At the DFT-PBEsol level, polar orthorhombic (Pca21) HfO2 with Lu on 6.25% of the cation sites and compensating vacancies on 1.56% of the O sites (clamped to the polar phase's (001) plane at 0% biaxial strain, in its own lowest orientation, one quasi-random Hf30Lu2O63 cell) (remark: not checked against measurements) shows a theoretical band-gap energy (counting any defect levels) of 3.42 eV. At the hybrid DFT (HSE06) level, F on N's site next to P on N's site in wurtzite GaN (space group P63mc) (charge +1, spin 1/2, about C1 symmetry, nucleus: Ga with 3 N at 1.91 to 1.94 Å, 2.96 Å from the atom with the most spin) (remark: this charge is never the stable one) shows a C<sub>Q</sub>(⁶⁹Ga) of 62.5 MHz, an EFG asymmetry parameter η of 0.13, an integrated spin magnetization in the atom's Voronoi volume of 0.155 electrons, a spin-up minus spin-down s occupation in the atom's PAW sphere of 0.020 electrons, a l = 1 component of the spin population in the atom's PAW sphere of 0.058 electrons and a d-orbital spin population in the atom's PAW sphere of 0.011 electrons. According to HISS, a Ge dangling bond (backed by two Si and one Ge) with N in place of the Ge near the interface of SiO2 on relaxed Si0.5Ge0.5(001) (0.5 angstroms inside the Si<sub>0.5</sub>Ge<sub>0.5</sub> from interface 2) (remark: one site in one model; the same calculation in HSE06 missed its lab check) has a defect transition level (0/-1) above E<sub>V</sub> of Si<sub>0.5</sub>Ge<sub>0.5</sub> of 1.08 eV. According to ωB97X-D3(BJ), the reactant complex (RC) of the protolysis TiBr<sub>4</sub>(g) + CH<sub>3</sub>CH<sub>2</sub>OH(g) → Ti(CH<sub>3</sub>CH<sub>2</sub>O)Br<sub>3</sub>(g) + HBr(g) (multiplicity: singlet) has a Ti-Br bond length (bond that breaks during the reaction) of 2.37 Å, a Ti-Br Mayer bond order (bond broken by the reaction) of 1.07, a H-O bond length (bond that breaks during the reaction) of 0.97 Å, a H-O Mayer bond order (bond broken by the reaction) of 0.93, a Ti-O bond distance (bond that forms during the reaction) of 2.20 Å and a Mayer bond index of the Ti-O bond that the reaction creates of 0.33. At the hybrid DFT (HSE06) level, an Al–Cl defect pair (Al<sub>Zr</sub>–Cl<sub>O</sub>) in monoclinic zirconia (space group P2<sub>1</sub>/c) (charge -1, spin 1/2, on the O site with 3 Zr at a mean 2.09 Å, about C1 symmetry, nucleus: Zr with 7 O at 2.05 to 2.30 Å, 3.29 Å from the atom with the most spin) (remark: hardly checked against measurements for such a metal; much of the isotropic part may be the PAW potential's error; the isotropic part is numerically unsure by about 3 MHz; the orbital term is left out, and may be large; the isotropic part lacks core polarization) shows an a<sub>iso</sub>(⁹¹Zr) of 8.90 MHz. At the HSE06 ΔSCF on r2SCAN geometries level, a F–vacancy defect pair (F<sub>O</sub>–V<sub>Hf</sub>) in HfSiO<sub>4</sub> (hafnium silicate) (space group I4<sub>1</sub>/amd) (charge -3, atom: O with 1 Si at 1.58 Å and 1 Hf at 2.05 Å, 2.2 Å from the defect) (remark: such values missed their lab check) shows an O 1s core-level shift (CLS) referenced to the ideal bulk crystal of -2.22 eV. According to HSE06 on r2SCAN geometries, an O atom (bonded to 1 In and 2 Ga; 3.35 Å from the defect) at an O vacancy (charge +2; the missing O was bonded to 1 In, 1 Ga and 1 Zn; nearest metals In at 2.1 Å, Ga at 2.4 Å, Zn at 2.7 Å, Ga at 3.6 Å and Ga at 3.7 Å) in amorphous InGaZnO<sub>4</sub> quenched at 3 K/ps (remark: such values missed their lab check; a learned potential made the glass; includes a lasting rearrangement of the glass) has a nuclear quadrupole coupling constant C_Q of ¹⁷O of 4.81 MHz. At the DFT (r2SCAN) level, a free-standing 0.42 nm diameter [110] nanowire of TaN (space group Fm-3m) (4 atoms per repeat, as Ta2N2) (remark: this method missed its lab check on elements' work functions; magnetic here, unlike the bulk, perhaps spuriously) shows a work function of 4.09 eV. At the HSE06 on r2SCAN geometries level, an O atom (bonded to 2 In and 1 Ga; 3.16 Å from the defect) at an O vacancy holding two H (charge +2; as one H on metal and a hydroxyl; the missing O was bonded to 2 In and 1 Ga; nearest metals In at 2.0 Å, In at 2.1 Å, Ga at 2.8 Å, Ga at 3.0 Å and Ga at 3.4 Å) in amorphous multicomponent oxide with In, Ga and Zn cations in a mole ratio of 3:2:1 (remark: such values missed their lab check; a learned potential made the glass) shows a nuclear quadrupole coupling constant C_Q of ¹⁷O of 3.86 MHz. At the rev-vdW-DF2 level, AlH<sub>3</sub>(N(CH<sub>3</sub>)<sub>3</sub>) adsorbate on Rh(111) predosed with 11.9 Al per square nanometre (periodic surface cell of 1.01 square nanometres) (remark: this method missed its lab check on clean surfaces; it may split as it lands; the search may have missed a lower arrangement of the layer) shows a weakening of adsorption relative to the clean surface (positive if weaker) of 2.30 eV. According to HSE06 on r2SCAN geometries, an O atom (bonded to 2 In and 1 Ga at 1.86 to 2.08 Å) in amorphous In-Ga-Zn oxide (In:Ga:Zn = 3:1:1) (defect-free, quenched sample 7) (remark: such values missed their lab check; a learned potential made the glass) has a nuclear quadrupole coupling constant C_Q of ¹⁷O of 6.46 MHz. According to r2SCAN+rVV10, one Ar atom in a-Ga<sub>2</sub>O<sub>3</sub> (at the bottleneck of one simulation cell, centered 1.81 Å from the nearest atom of the unperturbed glass, shortest guest–host contact Ar···O 2.50 Å) (remark: not checked against measurements; a learned potential made the glass; bonds of the glass change; what the saddle joins is unconfirmed; a lower path may be missing; the top is approximate, as no saddle converged) has a gas permeation barrier, taken as the maximum insertion energy along the easiest path through the glass with respect to the free gas of 5.06 eV, a bottleneck energy of the easiest diffusion path through the glass, relative to the most stable site of 4.10 eV and a zero-point contribution to the permeation barrier of 0.03 eV.